Simulation summary

Compound, Space group, System, Method, Remark, Result, measured
LaGe on c-BN(110), -, -, DFT-r2SCAN, -, interface energy 3.05 J/m², -
substitutional Tl impurity (Ge or Si site) at the Si0.75Ge0.25-on-Si(001) interface, -, 1.69×10¹⁴/cm², DFT-r2SCAN, the alloy is an ordered stand-in, "relative energy when substituting for Si in the bulk-like region of Si (main interface site = 0) 0.12 eV; relative energy ΔE (Si site, Si atomic layer 6, main interface site = 0) 0.12 eV; dopant energy on the Si lattice site in the third Si atomic layer from the interface, relative to the primary interface site 0.08 eV; energy at the substitutional site in the second Si atomic layer relative to the main interface site 0.07 eV; substitutional impurity energy in the first atomic plane of silicon, referenced to the principal interfacial site 0.10 eV; relative energy E_rel at the silicon site in the 1st atomic plane of Si0.75Ge0.25 (main interface site taken as zero) 0.04 eV", -
interface between Ag(111) and LiCl(001), -, -, r2SCAN+rVV10 with HSE06 band edges, -, Ec − EF at the interface 3.77 eV, -
InAs/ZnMgTe (Zn fraction 0.875) heterojunction (substrate: InAs(110)), -, -, HSE06 + SOC, -, valence band lineup (first layer measured from the second layer) 0.171 eV; computed Eg(first layer) 0.300 eV; computed Eg(second layer) 2.029 eV, -
Na as an interstitial at the interface of Ge on Si0.25Ge0.75(001), -, 1.59×10¹⁴ per cm², DFT-HSE06, the alloy is an ordered stand-in, "energy difference, bulk interstitial in Si0.25Ge0.75 minus principal interface site -0.02 eV; relative energy of the interface interstitial (main interface site as zero) 0.00 eV; ΔE (interstitial in Ge bulk minus main interface site) 0.03 eV", -
rhombohedral Pd20Te7(11-20) grown on tetragonal BaSe3(100), -, -, r2SCAN+rVV10, this method failed a lab check: work of separation, work of separation per unit area 1.15 J/m², -
"tetragonal Ga2AsP(100) [zincblende (110)] on top of tetragonal AlGaAs2(112) [zincblende (110)], coincidence cell 2", -, -, r2SCAN+rVV10 with dielectric-dependent hybrid r2SCAN band edges, not checked against measurements, valence band lineup (film measured from the substrate) 0.10 eV; conduction band lineup (film measured from the substrate) 0.09 eV, -
zinc silicon arsenide (ZnSiAs2), "I-42d, no. 122", -, DFT-r2SCAN, a coarse k-mesh leaves it low, optical dielectric constant 10.2, electronic permittivity = 10.308 (in the basal plane)
P63/mmc Ti3Al(20-21) on I-42m Cu2ZnSiTe4(103), -, -, r2SCAN+rVV10, this method failed a lab check: work of separation, work of separation per unit area 2.39 J/m², -
"crystalline Zr3AlN4 on top of ZrO2, with 4.5 O/nm² at the interface", -, -, DFT-r2SCAN, a learned potential made the glass; this method failed its lab check, effective work function 3.737 eV, -
I4/mcm SrS2(001) on Fm-3m Na2Te(111), -, -, r2SCAN+rVV10 with HSE06 band edges, -, valence band lineup (film measured from the substrate) -1.57 eV; conduction band lineup (film measured from the substrate) -1.92 eV, -
Sc2Pt/AlN(000-1), -, -, r2SCAN with HSE06 band edges, this method failed its lab check, Ec − EF at the interface 1.91 eV; EF − Ev at the interface 3.69 eV, -